Calculated properties

- PbCd₅S₂Se₄ [Cm], neutral Pb self-interstitial, 36-atom supercell: LDA calculated largest Eg near the Fermi energy 0.222 eV, calculated E_gap (HOMO-LUMO) 0.222 eV